Computed values

Task: estimate the r2SCAN+rVV10 shifted to the HSE06 gap result for Cs2Ag2SeS in P21/m.
Answer: RI (long-wavelength limit) 1.95, electronic contribution to the dielectric constant 3.81, RI at 589 nm 2.05, Δn (long-wavelength limit) 0.181, birefringence at 589 nm 0.244 and Abbe's number 12

Task: estimate the r2SCAN shifted to the HSE06 gap result for Ba2(OH)2IBr in #156.
Answer: RI (long-wavelength limit) 1.76, electronic contribution to the dielectric constant 3.11, RI at 589 nm 1.80, Δn (long-wavelength limit) 0.031, birefringence at 589 nm 0.032 and Abbe's number 33

Q: What does r2SCAN+U shifted to the HSE06 gap give for BaMnO2Br in #63?
A: The RI (long-wavelength limit) is 1.83, the electronic contribution to the dielectric constant is 3.36, the RI at 589 nm is 1.87, the Δn (long-wavelength limit) is 0.164, the birefringence at 589 nm is 0.181 and the Abbe's number is 33.

Task: estimate the r2SCAN+rVV10 shifted to the HSE06 gap result for Sr4AsI5 in #12.
Answer: RI (long-wavelength limit) 2.05, electronic contribution to the dielectric constant 4.20, RI at 589 nm 2.17, Δn (long-wavelength limit) 0.019, birefringence at 589 nm 0.046 and optical absorption edge at 1 μm⁻¹ (direct transitions only) 2.66 eV

Q: What does r2SCAN shifted to the HSE06 gap give for LaGdZn2Sb2O2 in #99?
A: The RI (long-wavelength limit) is 3.25, the electronic contribution to the dielectric constant is 10.6, the RI at 589 nm is 3.75, the Δn (long-wavelength limit) is 0.139, the birefringence at 589 nm is 0.186 and the optical absorption edge at 1 μm⁻¹ (direct transitions only) is 1.83 eV.

Q: What does r2SCAN+rVV10 shifted to the HSE06 gap give for TlCaAsCl6 in #149?
A: The RI (long-wavelength limit) is 1.98, the electronic contribution to the dielectric constant is 3.94, the RI at 589 nm is 2.07, the Δn (long-wavelength limit) is 0.006, the birefringence at 589 nm is 0.009 and the Abbe's number is 15.

Q: What does r2SCAN shifted to the HSE06 gap give for CsNa2Y2(BO3)(PO4)2 in #63?
A: The RI (long-wavelength limit) is 1.62, the electronic contribution to the dielectric constant is 2.62, the RI at 589 nm is 1.63, the Δn (long-wavelength limit) is 0.025, the birefringence at 589 nm is 0.026 and the Abbe's number is 65.

Task: estimate the r2SCAN shifted to the HSE06 gap+SOC result for Ca6ThTe8 in #225.
Answer: RI (long-wavelength limit) 2.51, electronic contribution to the dielectric constant 6.29, RI at 589 nm 2.79, optical absorption edge at 1 μm⁻¹ (direct transitions only) 2.46 eV, computed energy difference ΔE (absorption onset minus band gap) 0.62 eV and optical absorption edge at 10 μm⁻¹ (direct transitions only) 2.82 eV

Task: estimate the r2SCAN+rVV10 shifted to the HSE06 gap result for KZn2Br5 in #11.
Answer: RI (long-wavelength limit) 1.81, electronic contribution to the dielectric constant 3.28, RI at 589 nm 1.85, Δn (long-wavelength limit) 0.056, birefringence at 589 nm 0.061 and Abbe's number 31

Q: What does r2SCAN shifted to the HSE06 gap give for Ca2Ta2O7 in Fd-3m?
A: The RI (long-wavelength limit) is 2.03, the electronic contribution to the dielectric constant is 4.13, the RI at 589 nm is 2.08, the Abbe's number is 30, the optical absorption edge at 1 μm⁻¹ (direct transitions only) is 4.22 eV and the computed energy difference ΔE (absorption onset minus band gap) is 0.43 eV.

Q: What does r2SCAN shifted to the HSE06 gap give for Ca3P2S8 in #164?
A: The RI (long-wavelength limit) is 2.30, the electronic contribution to the dielectric constant is 5.28, the RI at 589 nm is 2.40, the Δn (long-wavelength limit) is 0.056, the birefringence at 589 nm is 0.055 and the optical absorption edge at 1 μm⁻¹ (direct transitions only) is 3.44 eV.

Q: What does r2SCAN+rVV10 shifted to the HSE06 gap give for Ag2PbZrCl8 in #2?
A: The RI (long-wavelength limit) is 2.01, the electronic contribution to the dielectric constant is 4.02, the RI at 589 nm is 2.08, the Δn (long-wavelength limit) is 0.131, the birefringence at 589 nm is 0.164 and the Abbe's number is 17.

Q: What does r2SCAN+U+rVV10 shifted to the HSE06 gap give for FeH2Br5 in #11?
A: The RI (long-wavelength limit) is 1.84, the electronic contribution to the dielectric constant is 3.39, the RI at 589 nm is 1.98, the Δn (long-wavelength limit) is 0.118, the birefringence at 589 nm is 0.195 and the optical absorption edge at 1 μm⁻¹ (direct transitions only) is 2.62 eV.

Q: What does r2SCAN+rVV10 shifted to the HSE06 gap give for Tl3AsSe4 in #62?
A: The RI (long-wavelength limit) is 3.01, the electronic contribution to the dielectric constant is 9.08, the RI at 589 nm is 3.52, the Δn (long-wavelength limit) is 0.163, the birefringence at 589 nm is 0.117 and the optical absorption edge at 1 μm⁻¹ (direct transitions only) is 1.59 eV.

Task: estimate the r2SCAN+U shifted to the HSE06 gap result for TlCrWO6 in P312.
Answer: RI (long-wavelength limit) 2.37, electronic contribution to the dielectric constant 5.62, RI at 589 nm 2.55, Δn (long-wavelength limit) 0.080, birefringence at 589 nm 0.096 and optical absorption edge at 1 μm⁻¹ (direct transitions only) 2.26 eV

Q: What does r2SCAN shifted to the HSE06 gap give for Ag3ClF3 in #2?
A: The RI (long-wavelength limit) is 2.85, the electronic contribution to the dielectric constant is 8.14, the Δn (long-wavelength limit) is 1.618, the birefringence at 589 nm is 0.279, the optical absorption edge at 1 μm⁻¹ (direct transitions only) is 1.24 eV and the computed energy difference ΔE (absorption onset minus band gap) is 0.09 eV.

Q: What does r2SCAN+rVV10 shifted to the HSE06 gap give for Sr3ScAs3 in #64?
A: The RI (long-wavelength limit) is 2.69, the electronic contribution to the dielectric constant is 7.25, the RI at 589 nm is 3.24, the Δn (long-wavelength limit) is 0.075, the birefringence at 589 nm is 0.266 and the optical absorption edge at 1 μm⁻¹ (direct transitions only) is 2.12 eV.

Q: What does r2SCAN+U+rVV10 shifted to the HSE06 gap give for K2MgMnCl6 in #166?
A: The RI (long-wavelength limit) is 1.68, the electronic contribution to the dielectric constant is 2.81, the RI at 589 nm is 1.70, the Δn (long-wavelength limit) is 0.009, the birefringence at 589 nm is 0.009 and the Abbe's number is 47.

Q: What does r2SCAN shifted to the HSE06 gap give for Pu2O(PO4)2 in Cmce?
A: The RI (long-wavelength limit) is 1.83, the electronic contribution to the dielectric constant is 3.34, the RI at 589 nm is 1.90, the Δn (long-wavelength limit) is 0.267, the birefringence at 589 nm is 0.347 and the Abbe's number is 12.

Q: What does r2SCAN shifted to the HSE06 gap give for Rb2KPuO5 in #71?
A: The RI (long-wavelength limit) is 1.91, the electronic contribution to the dielectric constant is 3.64, the RI at 589 nm is 1.99, the Δn (long-wavelength limit) is 0.024, the birefringence at 589 nm is 0.051 and the Abbe's number is 13.

Task: estimate the r2SCAN+rVV10 shifted to the HSE06 gap result for Ba2LaPaAs4 in P2/m.
Answer: RI (long-wavelength limit) 3.53, electronic contribution to the dielectric constant 12.5, RI at 589 nm 3.33, Δn (long-wavelength limit) 0.218, birefringence at 589 nm 0.316 and optical absorption edge at 1 μm⁻¹ (direct transitions only) 0.78 eV

Task: estimate the r2SCAN+rVV10 shifted to the HSE06 gap result for Ba3Sb2O in #55.
Answer: RI (long-wavelength limit) 2.84, electronic contribution to the dielectric constant 8.06, RI at 589 nm 3.06, Δn (long-wavelength limit) 0.318, birefringence at 589 nm 0.408 and optical absorption edge at 1 μm⁻¹ (direct transitions only) 1.26 eV

Q: What does r2SCAN shifted to the HSE06 gap give for La3Si2O7Cl3 in #4?
A: The RI (long-wavelength limit) is 1.82, the electronic contribution to the dielectric constant is 3.30, the RI at 589 nm is 1.84, the Δn (long-wavelength limit) is 0.017, the birefringence at 589 nm is 0.018 and the Abbe's number is 55.

Q: What does r2SCAN+rVV10 shifted to the HSE06 gap give for C7H5NOS in #2?
A: The RI (long-wavelength limit) is 1.91, the electronic contribution to the dielectric constant is 3.64, the RI at 589 nm is 1.98, the Δn (long-wavelength limit) is 0.417, the birefringence at 589 nm is 0.488 and the Abbe's number is 15.

Task: estimate the r2SCAN shifted to the HSE06 gap result for Nd3FeGaS7 in P63.
Answer: RI (long-wavelength limit) 2.41, electronic contribution to the dielectric constant 5.79, RI at 589 nm 2.50, Δn (long-wavelength limit) 0.031, birefringence at 589 nm 0.047 and optical absorption edge at 1 μm⁻¹ (direct transitions only) 3.41 eV

Q: What does r2SCAN shifted to the HSE06 gap give for Ba2Ca(BO3)2 in C2/m?
A: The RI (long-wavelength limit) is 1.76, the electronic contribution to the dielectric constant is 3.11, the RI at 589 nm is 1.78, the Δn (long-wavelength limit) is 0.078, the birefringence at 589 nm is 0.082 and the Abbe's number is 56.

Task: estimate the r2SCAN+rVV10 shifted to the HSE06 gap result for CsCeHgS3 in #63.
Answer: RI (long-wavelength limit) 2.09, electronic contribution to the dielectric constant 4.37, RI at 589 nm 2.15, Δn (long-wavelength limit) 0.138, birefringence at 589 nm 0.154 and Abbe's number 26

Task: estimate the r2SCAN+rVV10 shifted to the HSE06 gap result for RbSrInBr6 in #163.
Answer: RI (long-wavelength limit) 1.75, electronic contribution to the dielectric constant 3.05, RI at 589 nm 1.79, Δn (long-wavelength limit) 0.014, birefringence at 589 nm 0.016 and Abbe's number 27

Q: What does r2SCAN shifted to the HSE06 gap give for K2GeS6O21 in #147?
A: The RI (long-wavelength limit) is 1.56, the electronic contribution to the dielectric constant is 2.44, the RI at 589 nm is 1.57, the Δn (long-wavelength limit) is 0.014, the birefringence at 589 nm is 0.014 and the Abbe's number is 72.

Q: What does r2SCAN+rVV10 shifted to the HSE06 gap give for CsGeTaS5 in #2?
A: The RI (long-wavelength limit) is 2.61, the electronic contribution to the dielectric constant is 6.81, the RI at 589 nm is 3.04, the Δn (long-wavelength limit) is 0.611, the birefringence at 589 nm is 1.054 and the optical absorption edge at 1 μm⁻¹ (direct transitions only) is 1.77 eV.

Q: What does r2SCAN+U shifted to the HSE06 gap give for Ca2FeNpO6 in #2?
A: The RI (long-wavelength limit) is 2.20, the electronic contribution to the dielectric constant is 4.85, the RI at 589 nm is 2.40, the Δn (long-wavelength limit) is 0.089, the birefringence at 589 nm is 0.209 and the optical absorption edge at 1 μm⁻¹ (direct transitions only) is 2.25 eV.

Task: estimate the r2SCAN+rVV10 shifted to the HSE06 gap result for PdSe2 in #14.
Answer: RI (long-wavelength limit) 3.56, electronic contribution to the dielectric constant 12.7, RI at 589 nm 4.69, Δn (long-wavelength limit) 0.804, birefringence at 589 nm 1.364 and optical absorption edge at 1 μm⁻¹ (direct transitions only) 1.47 eV